Calculated properties

1. cubic N1 Sr3 Tl1 (space group Pm-3m, No. 221): r2SCAN calculated E_g 0.0 eV
2. rock-salt LiCl (space group Fm-3m), temperature: 300: Boltzmann equation in r²SCAN mean ratio of phonon line width to phonon frequency at 300 K (DFT-BTE, r2SCAN) 20.3 %
3. Tl6ZrSi2F18 (space group P-31m): r2SCAN net magnetic moment μ 0.0 Bohr magnetons per atom
4. tetragonal Ac1 Bi2 Br1 O4 (space group P4/mmm, No. 123): r2SCAN formation energy from the elements -2.1 eV per atom